monoclinic As2Se3 (P2_1/c), substitutional tin on the arsenic site (Sn_As), 4e (0.37, 0.2, 0.76); r²SCAN+rVV10 with HSE06 band edges; emission width at 300 K (electron capture at charge 0): 0.34 eV